Computed values

According to r²SCAN+rVV10, wurtzite-type AlN with boron substituted on 8.33% of the cation sites ((0001) growth plane, -2% biaxial strain, disorder represented by a single quasi-random Al44B4N48 supercell) has a V per cation of 19.33 Å3, a ratio of the c to the a lattice parameter of 1.653, an internal parameter u averaged over the cell of 0.3766 and an in-plane film stress, averaged over the two in-plane directions (tensile > 0) of -11.0 GPa.
According to r²SCAN+rVV10, polar orthorhombic (Pca21) Hf0.75Zr0.25O2 with uncompensated vacancies on 4.69% of the O sites (stress-free, one quasi-random Hf24Zr8O61 cell, uniform polarization reversal with oxygen crossing the cation planes, through Pbcm) has a cell volume per cation at the saddle point of 32.07 Å3 and a calculated VBM–CBM gap (at the transition state) of 1.66 eV.
At the r²SCAN+rVV10 level, wz-AlN:Ca,Hf with 8.33% Ca and 8.33% Hf as percentages of all cation sites (zero stress, single Al40Ca4Hf4N48 SQS, homogeneous polarization switching via the nonpolar h-BN-like phase) shows a cell volume per cation at the saddle point of 21.23 Å3, a lattice parameter ratio c/a of the transition-state structure of 1.274 and a calculated VBM–CBM gap (at the transition state) of 2.47 eV.
According to r²SCAN+rVV10, Hf0.5Zr0.5O2 in the tetragonal P42/nmc structure with La replacing 6.25% of the cations, charge-balanced by vacancies on 1.56% of the O sites (zero stress, one Hf15Zr15La2O63 special quasirandom structure (SQS)) (remark: the tetragonal cell is distorted, and is tetragonal only on average) has a V per cation of 34.01 Å3.
At the r²SCAN+rVV10 level, polar orthorhombic (Pca21) ZrO2 with Sc on 12.5% of the cation sites and Nb on 12.5% of the cation sites (at zero stress, one Zr24Sc4Nb4O64 SQS realization, spatially uniform switching, roles of polar and spacer layers exchanged) (remark: another path to the same state is lower) shows a cell volume per cation at the saddle point of 35.57 Å3 and a calculated VBM–CBM gap (at the transition state) of 3.93 eV.
According to r²SCAN+rVV10, La-doped ferroelectric ZrO2 (Pca21, 6.25% cation substitution, 1.56% of O sites vacant for charge compensation) with dopants filling adjacent (001) cation planes one after another (no external stress, supercell composition Zr30La2O63) has a V per cation of 34.53 Å3 and a mean polar shift of the anions from ideal fluorite positions of 0.266 angstrom.
At the r²SCAN+rVV10 level, wurtzite-type ZnO ((0001)-oriented film at -3% epitaxial strain, biaxial, uniform switching through the hexagonal layered (h-BN-type) phase) shows a cell volume per cation at the saddle point of 21.52 Å3, a lattice parameter ratio c/a of the transition-state structure of 1.623 and a calculated VBM–CBM gap (at the transition state) of 1.37 eV.
According to r²SCAN+rVV10, Pca2₁ ZrO2 with 12.5% Fe on cation sites, compensated by vacancies on 3.12% of O sites (zero stress, one Zr28Fe4O62 special quasirandom structure (SQS)) has a V per cation of 33.70 Å3, a mean polar shift of the anions from ideal fluorite positions of 0.206 angstrom and a net spin magnetization per simulation cell (FM initial moments) of 20 Bohr magnetons.
At the r²SCAN+rVV10 level, antipolar orthorhombic (Pbca) ZrO2 with Si on 12.5% of the cation sites, with the dopants filling adjacent cation planes in turn, normal to the polar phase's a axis (no external stress, supercell composition Zr28Si4O64) shows a V per cation of 32.88 Å3.
At the r²SCAN+rVV10 level, polar orthorhombic (Pca21) HfO2 with Al on 6.25% of the cation sites and Ta on 6.25% of the cation sites (σ = 0, Hf28Al2Ta2O64 SQS (one configuration), homogeneous P reversal through P4_2/nmc) (remark: the tetragonal structure is distorted) shows a cell volume per cation at the saddle point of 33.23 Å3 and a calculated VBM–CBM gap (at the transition state) of 4.34 eV.
According to r²SCAN+rVV10, Pca2₁ ZrO2 with 6.25% Al on cation sites, compensated by vacancies on 1.56% of O sites ((111) growth plane, 0% biaxial strain, disorder represented by a single quasi-random Zr30Al2O63 supercell) has a V per cation of 33.59 Å3, a mean polar shift of the anions from ideal fluorite positions of 0.223 angstrom and an in-plane film stress, averaged over the two in-plane directions (tensile > 0) of -0.2 GPa.
According to r²SCAN+rVV10, Pca2₁ HfO2 with 6.25% In on cation sites, compensated by vacancies on 1.56% of O sites ((001) growth plane, +2% biaxial strain, disorder represented by a single quasi-random Hf30In2O63 supercell) has a V per cation of 34.24 Å3, a mean polar shift of the anions from ideal fluorite positions of 0.250 angstrom and an in-plane film stress, averaged over the two in-plane directions (tensile > 0) of 8.5 GPa.
According to r²SCAN+rVV10, polar o-Hf0.5Zr0.5O2 co-doped with cation-site Al (12.5%) and anion-site F (6.25%) (σ = 0, Hf14Zr14Al4O60F4 SQS (one configuration), homogeneous P reversal through P4_2/nmc) (remark: a more distorted form of the stress-free polar phase is lower; the tetragonal structure is distorted) has a cell volume per cation at the saddle point of 33.51 Å3 and a calculated VBM–CBM gap (at the transition state) of 4.65 eV.
At the r²SCAN+rVV10 level, Pca2₁ Hf0.5Zr0.5O2 with 6.25% Gd on cation sites, compensated by vacancies on 1.56% of O sites (in-plane lattice fixed to the polar phase's (001) plane at +3% biaxial strain, most stable orientation of this phase, one Hf15Zr15Gd2O63 special quasirandom structure) shows a V per cation of 35.12 Å3 and an in-plane film stress, averaged over the two in-plane directions (tensile > 0) of 8.3 GPa.
At the r²SCAN+rVV10 level, wz-AlN:Mg,V with 4.17% Mg and 2.08% V as percentages of all cation sites (stress-free, single Al45Mg2VN48 special quasirandom structure, lowest-barrier path found without constraints for polarization reversal in 48 formula units) shows a cell volume per cation at the saddle point of 21.36 Å3, a lattice parameter ratio c/a of the transition-state structure of 1.615 and a calculated VBM–CBM gap (at the transition state) of 1.62 eV.
At the r²SCAN+rVV10 level, Pca2₁ Hf0.5Zr0.5O2 with 6.25% Ga on cation sites, compensated by vacancies on 1.56% of O sites (in-plane lattice fixed to the polar phase's (111) plane at +3% biaxial strain, most stable orientation of this phase, one Hf15Zr15Ga2O63 special quasirandom structure) (remark: the best-oriented polar phase is strongly distorted) shows a V per cation of 34.16 Å3 and an in-plane film stress, averaged over the two in-plane directions (tensile > 0) of 6.4 GPa.